DFT results

Ba3SrPo4 (Pm-3m)
functional: r²SCAN
computed band-gap energy: 1.87 eV

Sn3Si2GeN8 (Cm), at 5 GPa
functional: HSE06
computed band-gap energy: 2.54 eV

Nb3W4Mo intermetallic (I4/mmm), at 5 GPa
functional: r²SCAN
computed band-gap energy: 0.00 eV

Sn6Si3C (I-4m2), at 1 GPa
functional: PBEsol
computed band-gap energy: 0.00 eV

delafossite copper indium oxide, shear strain of +4.5% between the [1-100] and [11-20] directions
functional: r²SCAN+D3(BJ)+SOC
computed band-gap energy: 0.66 eV

Na4Li4HfTiO8 (P-1)
functional: HSE06
computed band-gap energy: 4.49 eV

In2Ga4Te5Se (Cm), +3% (010) biaxial strain
functional: LDA
computed band-gap energy: 0.76 eV

scandium titanium germanide (Sc2TiGe) (Cmcm), in the TiNb2Ge lattice
functional: LDA+SOC
computed band-gap energy: 0.00 eV

manganese nickel molybdenum oxide (Mn2NiMoO6) (R3), at 8 GPa
functional: HSE06
remark: doubtful
computed band-gap energy: 0.00 eV

Ga2Se3S2 (Cm)
functional: HSE06+D3(BJ)
computed band-gap energy: 1.66 eV

LiAs3O8 (C2/m), +3% biaxial strain in the (001) plane
functional: DD-r²SCANH
computed band-gap energy: 3.86 eV

CoIn8 intermetallic (P-62m), +1.5% (0001) biaxial strain
functional: MS-B86bl
computed band-gap energy: 0.00 eV

CH7N7O4 (Pc), at 1 GPa
functional: rVV10
computed band-gap energy: 1.86 eV

Co3Ru2Cu2 intermetallic (C2/m)
functional: HSE03
computed band-gap energy: 0.00 eV

CaRu2BGe2 (P4/mmm)
functional: WC
computed band-gap energy: 0.00 eV

iridium copper oxide (IrCuO4) (Cmmm)
functional: LDA
computed band-gap energy: 0.00 eV

Ba4MgO5 (I4/m)
functional: B3LYP+SOC
computed band-gap energy: 4.03 eV

cobalt iron nitride (CoFe3N4) (Amm2)
functional: vdW-DF2
computed band-gap energy: 0.00 eV

Co2Cu7 intermetallic (P-31m)
functional: SCAN+rVV10
computed band-gap energy: 0.00 eV

CdHg2Zn2S5 (R3m)
functional: AM05
computed band-gap energy: 0.32 eV

Zr4Pd4In2BiSb (I-4), +1.5% biaxial strain in the (001) plane
functional: HSE06
computed band-gap energy: 0.56 eV

Mg2TiCd intermetallic (P4/mmm)
functional: PBEsol
computed band-gap energy: 0.00 eV

TiSeS4 (P2/m)
functional: rev-vdW-DF2
computed band-gap energy: 0.51 eV

C20H16Br2 (P-1), at 6 GPa
functional: vdW-DF2
computed band-gap energy: 2.72 eV

Ge5Si4C (Imm2), +3% (001) biaxial strain
functional: HSE06
remark: doubtful
computed band-gap energy: 0.28 eV

cubic double perovskite strontium aluminum niobate
functional: LDA
computed band-gap energy: 3.09 eV

cobalt aluminum silicide (Co3Al2Si) (P4/mmm), ferromagnetic configuration
functional: PBEsol+SOC
computed band-gap energy: 0.00 eV

IrAgCu2Al4 (P3m1)
functional: mBEEF
computed band-gap energy: 0.00 eV

magnesium mercury cadmium telluride (Mg2HgCdTe4) (P3m1)
functional: WC
computed band-gap energy: 0.62 eV

SrLi2O2 (I41/amd)
functional: evGW0@r²SCAN
computed band-gap energy: 5.13 eV

Ag2GeSSe2 (Cmc21), -1.2% (001) biaxial strain
functional: HSE06
computed band-gap energy: 1.12 eV

Ru2PtAl3 intermetallic (Cmmm)
functional: PBEsol+DMFT
computed band-gap energy: 0.00 eV